Simulation summary

* kesterite Ag2ZnSiS4: TASK calculated excess of the least direct gap over the band gap in TASK 0.16 eV
* BiScSe3 (P21/m, No. 11): Boltzmann equation in r2SCAN+rVV10 share of the lattice thermal conductivity that is tunnelling between modes in r2SCAN with dispersion forces at 300 K 6.90 %, ratio of the best direction's lattice thermal conductivity to the worst's at 300 K by the Boltzmann equation in r2SCAN 2.64, lattice thermal conductivity in its worst direction at 300 K by the Boltzmann equation in r2SCAN 1.09 W/(m K), mean width of the phonons, as a share of their frequency, in r2SCAN with dispersion forces at 300 K 2.6 %, mean lattice thermal conductivity at 300 K by the Boltzmann equation in r2SCAN 1.97 W/(m K)